Calculated properties

crystal & case & method & remark & result \\
\hline
interstitial F in amorphous In-Ga-Zn oxide (In:Ga:Zn = 1:2:1) & at a site where it rests at charge -1 as a fluoride ion, with F bonded to Ga at 1.97 Å, Zn at 2.11 Å, In at 2.45 Å, Fermi level at the conduction band minimum, against ½F2 & HSE06 (relaxed in HSE06) & a learned potential made the glass; not checked against measurements; one site in one model & E$_{form}$, charge state -1 -2.96 eV \\
CH$_{3}$CH$_{2}$CH$_{2}$CH on the Si-terminated (110) surface of Mo$_{3}$Si & - & rev-vdW-DF2 & this method missed its lab check & reaction energy of formation from gaseous CH$_{4}$ and gaseous H$_{2}$ 2.59 eV \\
oxygen interstitial (O_i) in low-density amorphous InGaZnO$_{4}$, density 4.75 g/cc & at a site where it rests at charge 0 as a peroxide ion, with O bonded to In at 2.17 Å, In at 2.25 Å, and O bonded to Zn at 2.09 Å, In at 2.16 Å, Fermi level at the conduction band minimum, against ½O2 & hybrid DFT (HSE06) & a learned potential made the glass; not checked against measurements, and a related check on crystals missed; a single hole may be bound too weakly; one site in one model; includes a lasting rearrangement of the glass & E$_{form}$, charge state -1 -0.01 eV \\
Ru(PF$_{3}$) on the (0001) surface of ruthenium precovered with 9.8 oxygen atoms per nm² & 1.02 nm² cell & RPBE//rev-vdW-DF2 & the same calculation in rev-vdW-DF2 missed its lab check on clean surfaces & formation energy relative to Ru(s), HF(g), PH$_{3}$(g) and H$_{2}$(g) 0.03 eV \\
Zn(hfac) adsorbed on Cu(111) & hfac: hexafluoroacetylacetonate & optB88-vdW//rev-vdW-DF2 & the same calculation in rev-vdW-DF2 missed its lab check & formation energy relative to Zn(s), H$_{2}$O(g), CH$_{4}$(g), HF(g) and H$_{2}$(g) 8.18 eV \\
Ti(NH$_{2}$)F$_{4}$/TiN(100) with mixed N/Ti termination & - & r²SCAN+rVV10//rev-vdW-DF2 & the same calculation in rev-vdW-DF2 missed its lab check & formation energy relative to Ti(s), HF(g), NH$_{3}$(g) and H$_{2}$(g) -10.61 eV \\
interstitial F in amorphous In2O3 & at a site where it rests at charge -1 as a fluoride ion, with F bonded to In at 2.24 Å, In at 2.40 Å, In at 2.41 Å, In at 2.58 Å, Fermi level at the conduction band minimum, against ½F2 & HSE06 (relaxed in HSE06) & a learned potential made the glass; not checked against measurements; one site in one model & E$_{form}$, charge state -1 -3.32 eV \\
CCCHCHCHCC adsorbed on Mo(110) & - & RPBE//rev-vdW-DF2 & the same calculation in rev-vdW-DF2 missed its lab check & reaction energy of formation from gaseous CH$_{4}$ and gaseous H$_{2}$ 8.12 eV \\
N on O's site in amorphous In-Zn oxide (In:Zn = 5:1) & at an O site originally bonded to Zn at 1.93 Å, In at 2.10 Å, In at 2.14 Å, Fermi level at the conduction band minimum, against ½N2 and ½O2 & DFT (r2SCAN) & a learned potential made the glass; not checked against measurements, and a related check on crystals missed; one site in one model; in a larger cell the conduction band may take its electrons & E$_{form}$, charge state -1 4.75 eV \\
Mo(CO)5/t-MoSi2(112) (Si-terminated) & - & RPBE//rev-vdW-DF2 & the same calculation in rev-vdW-DF2 missed its lab check & formation energy relative to Mo(s), CH$_{4}$(g), H$_{2}$O(g) and H$_{2}$(g) 9.77 eV \\
C2/NiAl(110) with mixed Al/Ni termination & - & rev-vdW-DF2 & this method missed its lab check & reaction energy of formation from gaseous CH$_{4}$ and gaseous H$_{2}$ 3.75 eV \\
CH$_{2}$NH$_{2}$ on the Si-terminated (10-12) surface of NbSi$_{2}$ & - & RPBE//rev-vdW-DF2 & the same calculation in rev-vdW-DF2 missed its lab check & ΔE$_{f}$ (vs. CH$_{4}$(g), NH$_{3}$(g), H$_{2}$(g)) 0.99 eV \\
CH$_{2}$CCHCCH$_{2}$ adsorbed on Si-terminated PtSi(011) (axes b < a < c) & - & optB88-vdW//rev-vdW-DF2 & the same calculation in rev-vdW-DF2 missed its lab check & reaction energy of formation from gaseous CH$_{4}$ and gaseous H$_{2}$ 5.39 eV \\
an interstitial O2 molecule in amorphous In-Ga-Zn oxide (In:Ga:Zn = 2:1:1) & at a site beside a void where it rests at charge 0 as a triplet O2 molecule, with O bonded to no metal, and O bonded to no metal, Fermi level at the conduction band minimum, against O2 gas & HISS & a learned potential made the glass; not checked against measurements, and a related check on crystals missed; without dispersion; one site in one model & E$_{form}$, charge state 0 0.08 eV; E$_{form}$, charge state -1 -0.43 eV; E$_{form}$, charge state -2 -0.51 eV \\
CCC on Ni-terminated δ-Ni$_{2}$Si(100), axes b < a < c & - & r²SCAN+rVV10//rev-vdW-DF2 & the same calculation in rev-vdW-DF2 missed its lab check & reaction energy of formation from gaseous CH$_{4}$ and gaseous H$_{2}$ 6.80 eV \\
interstitial O in amorphous In-Ga oxide (In:Ga = 1:5) & at a site where it rests at charge 0 as a peroxide ion, with O bonded to Ga at 1.94 Å, Ga at 1.95 Å, and O bonded to Ga at 1.94 Å, Fermi level at the conduction band minimum, against ½O2 & DFT (r2SCAN) & a learned potential made the glass; not checked against measurements, and a related check on crystals missed; one site in one model; includes a lasting rearrangement of the glass & E$_{form}$, charge state -2 -1.24 eV \\